Formula & Symmetry & System & Functional & Principal ¹³C hyperfine coupling constant of smallest magnitude [MHz] & Intermediate-magnitude principal value of the ¹³C hyperfine tensor [MHz] & A(¹³C) principal value (largest in magnitude) [MHz] & Part of the ¹³C hyperfine constant a_iso due to core-electron spin polarization [MHz] \\
\hline
carbon (C) & Fd-3m & substitutional Pd, charge 0, spin 1, about C3v symmetry, nucleus: C with 4 C at 1.48 to 1.56 Å, 2.59 Å from the atom with the most spin, mean of 6 alike & HSE06 & -4.05 & -5.45 & -6.55 & 0.75 \\
4H-carborundum & - & defect pair of Cl incorporated on the C sublattice and Ga incorporated on the Si sublattice, 4H polytype, charge +1, spin 1/2, on the hexagonal site of C and the hexagonal site of Si, about Cs symmetry, nucleus: C with 4 Si at 1.83 to 1.91 Å, 1.83 Å from the atom with the most spin & HSE06 & 25.7 & 25.9 & 30.7 & 0.18 \\